Computed values

r2SCAN+rVV10//rev-vdW-DF2 gives the reaction Ru(C2H5)Cp(CO)2* → Ru(C2H5)(CO)2* + (Cp)* on Ru(0001) precovered with 7.5 NH per nm² (surface cell area 1.59 nm²) (remark: the same calculation in rev-vdW-DF2 missed its lab check on clean surfaces' barriers; the clean surface's value is doubtful; it binds differently on the clean surface) a ΔΔE_TS (covered − clean, each vs. gas phase) of 2.29 eV. r2SCAN+rVV10 predicts that initially bare NiAl(110), after adsorbing 8.7 Cl per nm² (0.92 nm² cell) (remark: from a provisional projection) has a back-bond strength as mean ICOHP before modification, Al–Ni bonds that stay intact at surface Al bonding to 2 added Cl of -1.42 eV and a mean ICOHP of remaining aluminum–nickel back bonds after the modification at surface Al attached to 2 added Cl of -1.31 eV. DFT (r2SCAN) predicts that interstitial H in Ta2AlC (space group P63/mmc) (another low site, H next to 3 Ta and 3 Al and 1 C, 2.09 Å from the nearest ideal Ta site) (remark: not checked against measurements) has an E − E<sub>ref</sub> (no ZPE, ref. = most stable site in r2SCAN, with H adjacent to 3 Al + 2 Ta) of 0.01 eV. harmonic free energies on optB88-vdW//rev-vdW-DF2 predicts that NH<sub>3</sub> adlayer on the Ru/Si-terminated RuSi(110) surface (CsCl structure) (surface cell area 0.97 nm²) (remark: not checked against measurements; rough, and ignores reactions) has an equilibrium coverage at 200 °C and 10 Pa NH<sub>3</sub> of 0.0 per nm², an equilibrium coverage at 300 °C and 10 Pa NH<sub>3</sub> of 0.0 per nm² and an equilibrium coverage at 400 °C and 10 Pa NH<sub>3</sub> of 0.0 per nm². DFT (PBEsol) gives Al-substituted rutile TiO<sub>2</sub> (16-f.u. supercell, 2 Al_Ti, 1 oxygen vacancy) (most stable of the configurations considered, (110) layer coherent with IrO<sub>2</sub>, sp. gr. Cm, a ≤ b (ideal rutile axes), single domain at 0 K, cell shape and volume fixed) (remark: the same calculation in r2SCAN+rVV10 missed its lab check; the rutile cell can't hold a distortion that may lower it; for one orientation of the dopants; the cell is polar, so this may be a frozen ferroelectric's response; undoped rutile TiO2 comes out much too soft) a minimum eigenvalue of the total (electronic + ionic) dielectric tensor of 46.7, a principal static dielectric constant ε<sub>2</sub> (ε<sub>1</sub> ≤ ε<sub>2</sub> ≤ ε<sub>3</sub>) of 70.3 and a largest eigenvalue of the static dielectric tensor of 74.4. PBEsol at r2SCAN's lattice gives C in an interstitial position in corundum (Al<sub>2</sub>O<sub>3</sub>) (charge 0, C1 symmetry, local vibrational mode: the highest of 2, mainly a stretch of O-C) (remark: its lab check passed, but had no case like this) a vibrational frequency in the harmonic approximation of 1350 1/cm. r2SCAN-D4//ωB97X-D3(BJ) predicts that the gas-phase dissociative ionization e⁻ + NHEt → MeCH=NH + H⁺ + 2 e⁻ (parent molecule: ethylaminyl radical) (remark: not checked against measurements) has a thermodynamic threshold energy at 0 K of 14.89 eV. hybrid DFT (HSE06) predicts that a dangling bond on an N atom bonded to two Si atoms close to the interface of nitrided SiO<sub>2</sub> with Si(001) (2.0 Å deep in a-SiO<sub>2</sub>, measured from interface 2) (remark: one site in one model; shallow levels aren't counted) has a stable defect charge state q from VBM to CBM of Si of -1 e. harmonic transition-state theory on rev-vdW-DF2 predicts that CH<sub>3</sub>CH(CH<sub>2</sub>)OH(ads) → CH<sub>3</sub>C(CH<sub>2</sub>)OH(ads) + H(ads) on the Ni(111) surface (remark: this method missed its lab check on barriers) has a log10 of the forward rate constant in s⁻¹ at 200 °C of 11.0, a log10 of the forward rate constant in s⁻¹ at 300 °C of 11.4, a log10 of the forward rate constant in s⁻¹ at 400 °C of 11.6 and a log₁₀(k_−1/s⁻¹), reverse step, per site with θ = 1 for each reacting adsorbate, T = 300 °C of 6.3. HISS predicts that a single O<sub>2</sub> molecule in an interstitial position in amorphous 2:1 Ga-Zn oxide (adjacent to a void, where the 0 charge state is a spin-triplet O<sub>2</sub> molecule with one O coordinated to Zn at 2.34 Å and the other to no cation, E<sub>F</sub> at the conduction band edge, with respect to gaseous O<sub>2</sub>) (remark: a learned potential made the glass; not checked against measurements, and a related check on crystals missed; without dispersion; one site in one model) has a defect formation energy, q = -1 of -0.56 eV and a defect formation energy, q = -2 of -1.49 eV. optB88-vdW//rev-vdW-DF2 predicts that an adlayer of acac on Ni/Si-terminated NiSi(111) (1.16 nm² cell, acac: acetylacetonate) (remark: not checked against measurements) has an average formation energy ΔE<sub>form</sub> per adsorbed species at 1.7 adsorbates/nm², with gaseous CH<sub>4</sub>, H<sub>2</sub>O and H<sub>2</sub> as references of 3.05 eV, an average formation energy ΔE<sub>form</sub> per adsorbed species at 2.6 adsorbates/nm², with gaseous CH<sub>4</sub>, H<sub>2</sub>O and H<sub>2</sub> as references of 3.03 eV and an average formation energy ΔE<sub>form</sub> per adsorbed species at 4.3 adsorbates/nm², with gaseous CH<sub>4</sub>, H<sub>2</sub>O and H<sub>2</sub> as references of 4.09 eV. LAK on r2SCAN geometries predicts that a Ga atom (bonded to 5 O at 1.88 to 2.04 Å) (the lower in coupling of 2 such) in a-In-Ga-O (cation ratio In:Ga = 1:1) (non-defective cell, melt-quench realization 3) (remark: such values missed their lab check; a learned potential made the glass) has a ⁷¹Ga quadrupole coupling constant (C_Q) of 13.3 MHz. DFT (PBEsol) gives an individual Fe adatom on a bare (-111)-oriented monoclinic HfO<sub>2</sub> substrate (no reaction with the surface) (remark: the same calculation in r2SCAN+rVV10 missed its lab check; rests on an intact structure that is metastable against reacting with the surface) an adatom binding energy E<sub>b</sub>, free-atom reference (positive = bound) of 2.11 eV. HSE06 on r2SCAN+rVV10 geometries predicts that orthorhombic antipolar ZrO<sub>2</sub> (space group No. 61, Pbca) containing scandium on 6.25% of its cation sites and charge-balancing oxygen vacancies on 1.56% of its O sites (coherent with the (001) plane of the polar phase at -1% biaxial strain, in its own most stable orientation, one SQS supercell (Zr<sub>30</sub>Sc<sub>2</sub>O<sub>63</sub>)) (remark: not checked against measurements) has a highest occupied level relative to that of the polar Pca2_1 film, aligned at the anions of -0.11 eV and a conduction band minimum relative to that of the polar Pca21 film (aligned at the anions) of -0.07 eV. BEEF-vdW on rescaled rev-vdW-DF2 geometries gives Ge-substituted RuAl(110) (one Al replaced in the terminating Al/Ru plane) (remark: the same calculation in rev-vdW-DF2 missed its lab check on pure metals) a formation energy of substitutional Ge on the Al site (referenced to the elemental solids) of -0.02 eV and an energy change on moving the impurity to this site from an equivalent site 4.2 Å below the surface of -0.60 eV. DFT (r2SCAN) gives an O atom (bonded to 2 In and 1 Ga; to 2 In, 1 Ga and 1 Zn without the defect; 2.94 Å from the defect) at an O vacancy holding one H (charge +1; as H on metal; the missing O was bonded to 3 In; nearest metals In at 2.0 Å, In at 2.1 Å, In at 2.2 Å, In at 3.2 Å and Ga at 3.6 Å) in amorphous oxide with a metal composition of In:Ga:Zn = 3:1:1 (remark: such values missed their lab check; a learned potential made the glass) a NQCC C_Q for ¹⁷O of 3.69 MHz and an asymmetry η<sub>Q</sub> of the quadrupole coupling tensor of 0.87. rev-vdW-DF2 gives the loss of one H atom from adsorbed CHCCHCCH to the Al/Co-terminated CoAl(110) surface, leaving CHCCHCC* and H* a length of the breaking C-H bond in the transition state of 1.53 Å, an imaginary frequency of the transition state (magnitude, rigid slab) of 828 1/cm, a Bader charge on the adsorbate in the transition state (net) of -2.04 e and a zero-point energy correction to the forward activation energy of -0.14 eV. binary-encounter-Bethe (BEB) theory on Hartree-Fock orbitals with an ωB97M-V threshold predicts that gaseous Mo(O)MeCl (name: chloro(methyl)oxomolybdenum) (remark: not checked against measurements; Hartree-Fock's electronic state may differ from DFT's) has a 10 eV total electron ionisation (EI) cross-section of 0.0561 Å², a 12 eV total electron ionisation (EI) cross-section of 0.241 Å², a 15 eV total electron ionisation (EI) cross-section of 1.22 Å², a 20 eV total electron ionisation (EI) cross-section of 3.83 Å², a 30 eV total electron ionisation (EI) cross-section of 7.46 Å² and a 50 eV total electron ionisation (EI) cross-section of 10.5 Å². DFT (r2SCAN) predicts that an O atom (bonded to 2 In and 1 Ga at 1.88 to 2.16 Å) in underdense amorphous InGaZnO<sub>4</sub> of density 5.53 g/cm³ (non-defective cell, melt-quench realization 3) (remark: such values missed their lab check; a learned potential made the glass) has a NQCC C_Q for ¹⁷O of 4.79 MHz and an asymmetry η<sub>Q</sub> of the quadrupole coupling tensor of 0.27. DFT (r2SCAN) gives monoclinic Ga<sub>2</sub>O<sub>3</sub> (β phase, C2/m) with a substitutional Cl density of 6.3×10²⁰/cm³ (1.11% of the O lattice sites) (periodic array of neutral dopants, site beside 3 Ga (1 of them tetrahedral), at the undoped r2SCAN lattice, no spin-orbit coupling) (remark: not checked against measurements) a M<sub>rms</sub>·V<sub>cell</sub> for dopant scattering of electrons (q = 0.56 Å⁻¹, states 0.92 eV from E<sub>c</sub>) of 33 eV Å³. r2SCAN+rVV10 predicts that the band of the O-H stretch of hydrogen-bonded OH bonded to Si (the highest in wavenumber of 3 such; one mode per cell) at the reacting site before the step O-H* + HfCl4 → O-HfCl3* + HCl on amorphous SiO2 with 4.1 OH per nm² (1.5 nm² cell) (remark: such values missed their lab check in r2SCAN+rVV10; one small patch, and a learned potential made the glass; rough for a hydrogen-bonded group) has an anharmonic frequency (Morse estimate) of 3471 1/cm. harmonic transition-state theory on optB88-vdW//rev-vdW-DF2 predicts that SiClI* → SiI* + Cl* on the Si-terminated (10-11) surface of hexagonal MoSi<sub>2</sub> (remark: the same calculation in rev-vdW-DF2 missed its lab check on barriers; the surface itself rearranges) has a log10 of the forward rate constant in s⁻¹ at 200 °C of 8.3, a log10 of the forward rate constant in s⁻¹ at 300 °C of 8.9 and a log10 of the forward rate constant in s⁻¹ at 400 °C of 9.4. ωB97M-V/SMD//B3LYP-D4 gives the fourth transition state in the aqueous cleavage of the Si-N bond of SiF3-NHSiH3 (a cluster model of silicon nitride) by HF with HCl (3 further explicit waters, etchant at 1 mol/L, its parts already together, associative path; at this point: Si-N breaks and H transfer) a WBI(Si–N_leaving) of 0.04, an intrinsic atomic orbital partial charge on the central silicon atom of 2.06 e and a q<sub>IAO</sub>(leaving N) of -1.03 e. rev-vdW-DF2//r2SCAN+rVV10 predicts that the etch step *WOF2 + *F → WOF3(g) (the W is an adatom, and takes F from the terrace) on W(110) with a terrace F density of 8.0 per nm² (1.13 nm² surface cell) (remark: not checked against measurements; the open-shell product is less sure) has an energy change of reaction through to fully separated products of 3.72 eV and a ΔE<sub>des</sub> of the gaseous product of 3.84 eV.